Computed values

compound & space group & functional & ΔH$_f$ [eV/atom] & experiment \\
\hline
NaRh$_2$AsO$_6$ & C2/m & r²SCAN & -1.27 & - \\
mercurous chloride (HgCl) & Pna2$_1$, no. 33 & r²SCAN+rVV10 & -0.71 & Hg2Cl2 (calomel, tetragonal, I4/mmm): formation enthalpy -264.9 kJ/mol (298 K) \\